DFT results

bare Ru(0001), reaction [CH3O3S]* + HfCl4 → Cl* + [CH3O3S]HfCl3* at a full inhibitor layer of methanesulfonic acid (bound by MeSO3H → CH3SO3* + ½ H2; 5.7 per nm²), less one molecule per cell,, 1.57 nm² cell | optB88-vdW//r²SCAN+rVV10 (remark: not checked against measurements) | reaction energy from the separated reactants to the adsorbed products -2.23 eV
H-passivated Si(100)-2×1 with each dimer atom bonded to one H, reaction Si-H* + MoO2Br2 → Si-Br* + MoHO2Br, 1.18 nm² supercell | HSE06-D3(BJ)//r²SCAN+rVV10 (remark: not checked against measurements) | reaction energy from the separated reactants to the adsorbed products -0.35 eV | reaction energy to the fully separated products, referenced to the separated reactants 0.38 eV | E_des of the gaseous product 0.73 eV
the reaction Al(CH3)Cl* → AlCl* + CH3* on Co(0001) | rev-vdW-DF2 (remark: this method puts whole depositions too far uphill) | reaction energy for separately adsorbed reactants and products -0.18 eV
reaction WH2(Cp)* → WH2* + (Cp)* on W(110) | RPBE//rev-vdW-DF2 (remark: this method puts whole depositions too far uphill) | reaction energy for separately adsorbed reactants and products 0.56 eV